Within PBEsol ΔSCF on r2SCAN geometries, a Ru atom (bonded to 1 O at 1.93 Å and 9 Ru at 2.55 to 2.77 Å; bonded to the added O; 4.1 Å into the electrode from the electrode's other outer plane) at interstitial O (3.5 Å into the electrode from the electrode's outer plane) in a stack of sandwich of non-crystalline SiO2 between ruthenium (0001) slabs enriched in oxygen by 1.1 atoms per nm² (remark: atoms' shifts narrowly missed their lab check; one small model of the interface) is found to have an EB(Ru 3d, with defect) − EB(Ru 3d, same atom without defect) of 0.23 eV, an initial-state contribution to the Ru 3d core-level shift relative to the same atom without the defect of 0.26 eV and a ΔEB^final(Ru 3d), screening term only, vs. the same atom without the defect of -0.03 eV.